Calculations on an H atom (neighbours Ga at 1.65 Å (which has 3 O), Zn at 1.95 Å (3 O); nearest O at 2.82 and 2.83 Å) at an O vacancy holding two H (charge +2; as one H on metal and a hydroxyl; the missing O was bonded to 1 Ga and 3 Zn; nearest metals Ga at 1.7 Å, Zn at 2.1 Å, Zn at 2.3 Å, Zn at 2.9 Å and Ga at 3.4 Å) in amorphous Ga-Zn mixed oxide with a molar Ga-to-Zn ratio of 1:2 with r²SCAN (remark: such values missed their lab check, which had only other elements; a learned potential made the glass) yield an electric quadrupole coupling constant C_Q of the ²H nucleus of 0.061 MHz and a η_Q of 0.23. With HSE06 on r²SCAN geometries, we obtain for an H atom (neighbours Zn at 1.64 Å (which has 3 O), Zn at 1.64 Å (3 O); nearest O at 2.59 and 2.67 Å) at interstitial H (charge -1; as H on metal; nearest metals Zn at 1.6 Å, Zn at 1.6 Å, Ga at 2.7 Å, Ga at 3.0 Å and Ga at 3.4 Å) in amorphous Ga-Zn mixed oxide with a molar Ga-to-Zn ratio of 1:1 (remark: such values missed their lab check, which had only other elements; a learned potential made the glass; usually not the lowest form at this charge; includes a lasting rearrangement of the glass) an electric quadrupole coupling constant C_Q of the ²H nucleus of 0.094 MHz and a η_Q of 0.18. Calculations on an H atom (neighbours Ga at 1.55 Å (which has 4 O); nearest O at 2.35 and 2.44 Å) at interstitial H (charge -1; as H on metal; nearest metals Ga at 1.6 Å, Ga at 2.3 Å, Ga at 2.6 Å, Ga at 3.0 Å and Ga at 3.2 Å) in amorphous Ga-Zn oxide (Ga:Zn = 5:1) with r²SCAN (remark: such values missed their lab check, which had only other elements; a learned potential made the glass; usually not the lowest form at this charge) yield an electric quadrupole coupling constant C_Q of the ²H nucleus of 0.078 MHz and a η_Q of 0.19. Calculations on an H atom (of a hydroxyl; nearest O at 1.002 and 1.54 Å; its O has Ga at 1.90 Å (which has 5 O), Zn at 1.95 Å (4 O), In at 2.65 Å (6 O)) at interstitial H (charge -1; as a hydroxyl; nearest metals Ga at 2.4 Å, Ga at 2.5 Å, Zn at 2.5 Å, In at 2.7 Å and In at 2.7 Å) in amorphous InGaZnO_x (In/Ga/Zn molar ratio 3/2/1) with r²SCAN (remark: such values missed their lab check, which had only other elements; a learned potential made the glass; it may ionize in a larger cell; metals trap two of the electrons, and in HSE06 such forms are almost never as stable as charge +1) yield an electric quadrupole coupling constant C_Q of the ²H nucleus of 0.178 MHz and a η_Q of 0.12. With LAK on r²SCAN geometries, we obtain for an H atom (neighbours Zn at 1.61 Å (which has 3 O), Zn at 2.12 Å (5 O), In at 2.26 Å (5 O); nearest O at 2.52 and 2.61 Å) at an O vacancy with one H 2.1 Å away (charge -1; as H on metal; the missing O was bonded to 2 Ga and 1 Zn; the metals nearest to the vacant site are Ga at 1.6 Å, Zn at 1.9 Å, Ga at 1.9 Å, Ga at 2.7 Å and Zn at 3.4 Å) in amorphous InGaZnO_x (In/Ga/Zn molar ratio 2/1/1) (remark: such values missed their lab check, which had only other elements; a learned potential made the glass; it may ionize in a larger cell; metals trap two of the electrons, and in HSE06 such forms are almost never as stable as charge +1) an electric quadrupole coupling constant C_Q of the ²H nucleus of 0.048 MHz and a η_Q of 0.44. With r²SCAN, we obtain for an H atom (neighbours Zn at 1.76 Å (which has 3 O), In at 1.91 Å (5 O), In at 2.01 Å (5 O); nearest O at 2.49 and 2.57 Å) at an O vacancy with one H 3.6 Å away (charge -1; as H on metal; the missing O was bonded to 2 In and 1 Zn; the metals nearest to the vacant site are In at 1.6 Å, In at 2.1 Å, In at 2.2 Å, Zn at 2.6 Å and Zn at 3.1 Å) in amorphous InGaZnO_x (In/Ga/Zn molar ratio 3/1/1) (remark: such values missed their lab check, which had only other elements; a learned potential made the glass; it may ionize in a larger cell; metals trap two of the electrons, and in HSE06 such forms are almost never as stable as charge +1) an electric quadrupole coupling constant C_Q of the ²H nucleus of -0.047 MHz and a η_Q of 0.12. With HSE06 on r²SCAN geometries, we obtain for an H atom (neighbours In at 1.86 Å (which has 4 O), In at 2.02 Å (5 O); nearest O at 2.75 and 2.78 Å) at an O vacancy holding two H (charge 0; as two H on metals; the missing O was bonded to 2 In, 1 Ga and 1 Zn; nearest metals In at 2.0 Å, In at 2.2 Å, Ga at 2.3 Å, Zn at 2.8 Å and Ga at 3.3 Å) in amorphous InGaZnO_x (In/Ga/Zn molar ratio 3/1/2) (remark: such values missed their lab check, which had only other elements; a learned potential made the glass; includes a lasting rearrangement of the glass) an electric quadrupole coupling constant C_Q of the ²H nucleus of 0.057 MHz and a η_Q of 0.20. Calculations on an H atom (neighbours Zn at 1.60 Å (which has 3 O), Zn at 1.62 Å (3 O); nearest O at 2.44 and 2.69 Å) at an O vacancy holding two H (charge 0; as two H on metals; the missing O was bonded to 1 In and 2 Zn; nearest metals Zn at 2.0 Å, In at 2.1 Å, Zn at 2.3 Å, In at 3.4 Å and In at 3.4 Å) in amorphous In-Zn oxide (In:Zn = 2:1) with r²SCAN (remark: such values missed their lab check, which had only other elements; a learned potential made the glass) yield an electric quadrupole coupling constant C_Q of the ²H nucleus of 0.064 MHz and a η_Q of 0.73.